We ran DFT-r2SCAN on ScTi2PtN (I4/mcm, #140) and found that its reflectance (450 nm) is 42 %, its reflectance (550 nm) is 52 %, its reflectance (633 nm) is 58 % and its reflectance (650 nm) is 58 %.
When MgCu4Zn2 (I4/mmm, #139) is calculated with DFT-r2SCAN, the reflectance (450 nm) is 66 %, the reflectance (550 nm) is 80 %, the reflectance (633 nm) is 81 % and the reflectance (650 nm) is 80 %.
We ran DFT-r2SCAN on ordered Ta0.5Nb0.5W (P4/mmm, #123) and found that its reflectance (450 nm) is 51 %, its reflectance (550 nm) is 50 %, its reflectance (633 nm) is 56 % and its reflectance (650 nm) is 59 %.
We ran DFT-r2SCAN on Mg2Ga4Ge (I4/mmm, #139) and found that its reflectance (450 nm) is 70 %, its reflectance (550 nm) is 68 %, its reflectance (633 nm) is 68 % and its reflectance (650 nm) is 68 %.